According to r²SCAN+rVV10, Mo(110) [Im3̄m]/PdF₄(010) [Fdd2] has a minimum interfacial distance of 2.04 Å.
At the r²SCAN+rVV10 level, Tb(0001) [P6₃/mmc]/Zn₂SnO₄(101) [Imma] [spinel (111)] shows a minimum interfacial distance of 2.14 Å and a dipole-induced potential shift at the interface of 0.503 eV.
According to r²SCAN+rVV10, NiAl(111) [Pm3̄m]/ScAl₃C₃(0001) [P6₃/mmc] has a minimum interfacial distance of 1.92 Å and a dipole-induced potential shift at the interface of 2.38 eV.
According to r²SCAN+rVV10, TiC(100) [Fm3̄m]/YCuS₂(100) [Pnma] has a minimum interfacial distance of 1.86 Å and a dipole-induced potential shift at the interface of -0.289 eV.
According to r²SCAN+rVV10, Pnma TiSi(001) on Fm-3m Na2O(110) has a minimum interfacial distance of 1.79 Å and a dipole-induced potential shift at the interface of 2.37 eV.
At the r²SCAN+rVV10 level, SnF₄(001) [I4/mmm]/GaAs(100) [F4̄3m] shows a minimum interfacial distance of 1.91 Å and a dipole-induced potential shift at the interface of 1.72 eV.
At the r²SCAN+rVV10 level, TaNi₃(010) [Pmmn]/LaCuO₂(112̄0) [R3̄m] shows a minimum interfacial distance of 1.91 Å and a dipole-induced potential shift at the interface of 1.89 eV.
At the r²SCAN+rVV10 level, VN(100) [Fm3̄m]/Ba₂CaWO₆(001) [I4/m] shows a minimum interfacial distance of 2.01 Å and a dipole-induced potential shift at the interface of 0.637 eV.
According to r²SCAN+rVV10, Nb(111) [Im3̄m]/SiC₂N₄(111) [Pn3̄m], lattice match 2 has a minimum interfacial distance of 2.16 Å.
At the r²SCAN+rVV10 level, V(100) [Im3̄m]/As₂Se₃(010) [P2₁/c], lattice match 2 shows a minimum interfacial distance of 2.38 Å and a dipole-induced potential shift at the interface of -0.922 eV.
According to r²SCAN+rVV10, V₂AlC(0001) [P6₃/mmc]/PdSe₂(001) [Pbca] has a minimum interfacial distance of 2.41 Å and a dipole-induced potential shift at the interface of 0.217 eV.
According to r²SCAN+rVV10, Al(111) [Fm3̄m]/CaH₂(100) [Pnma] has a minimum interfacial distance of 1.78 Å and a dipole-induced potential shift at the interface of 1.21 eV.